{"compound": "4H-SnS2", "space_group": "P63mc", "system": "Au substituting for Sn, 1 in 18", "method": "r²SCAN+rVV10", "substitutional energy [eV]": 2.4}
{"compound": "cubic caesium sodium bismuth chloride (Cs2NaBiCl6)", "space_group": "#225", "system": "S(Cl) defect, substituted fraction x = 1/18", "method": "DFT (r2SCAN)", "remark": "doubtful", "largest single-site spin moment (m_max) [μ_B]": 0.739}
{"compound": "Os2B3", "space_group": "P63/mmc", "method": "PET-MAD-S 1.6 (machine-learned potential)", "ΔHf [eV per atom]": -0.3}
{"compound": "tetragonal LaNiCuSi2 (100) surface", "space_group": "#129", "system": "slab thickness = 6.1 Å", "method": "DFT-LDA", "computed band gap [eV]": 0.0}
{"compound": "Ti4RuPd", "space_group": "P4/mmm", "method": "MACE-MPA-0 (machine-learned potential)", "remark": "without LO-TO splitting", "ω_max(Γ) [cm-1]": 317}
{"compound": "tetragonal ZrCuGe", "space_group": "#139", "method": "hybrid DFT (HSE06)", "DOS near EF (about ±0.4 eV) [states/eV per atom]": 0.246}
{"compound": "monoclinic Sr6Sn2O", "space_group": "#14", "system": "V(Sr)^0 defect (site 3 of 3), 36 atoms per supercell", "method": "DFT (r2SCAN)", "largest single-site spin moment (m_max) [μ_B]": 0.033}
{"compound": "Ga2PSb", "system": "(010) film, about 7 Å thick ({11-20} on the underlying hexagonal axes), with Al for the outermost Ga", "method": "hybrid DFT (HSE06)", "remark": "doubtful: this k-mesh is coarse for a metal", "work function Φ [eV]": 4.4}
{"compound": "monoclinic Fe2Ir2Rh2Pt3", "space_group": "#8", "method": "DFT (PBEsol)", "remark": "not the ground state", "crystal density [g/cm³]": 17.29, "average nearest-neighbor distance ⟨dNN⟩ [Å]": 2.640, "lattice parameter along the a axis [Å]": 8.438, "length of lattice vector b [Å]": 3.828, "c lattice constant [Å]": 8.047, "∠(a, c) of the conventional cell [degrees]": 107.9}
{"compound": "hexagonal Sc6ZnTe2 (10-10) surface", "space_group": "#189", "system": "slab thickness = 13.3 Å", "method": "r²SCAN+SOC", "work function Φ [eV]": 3.5}
{"compound": "stannite Cu2HgGeTe4 (100) surface", "system": "slab thickness = 12.3 Å", "method": "DFT-LDA", "remark": "doubtful: the gap is so narrow that the bands may be crossed or inverted", "computed minimum vertical band gap [eV]": 0.336}
{"compound": "monoclinic ordered GaP0.4As0.4Sb0.2 (100) surface", "space_group": "#5", "system": "slab thickness = 17.9 Å", "method": "PBEsol+D3(BJ)", "E_vac − E_CBM [eV]": 3.6}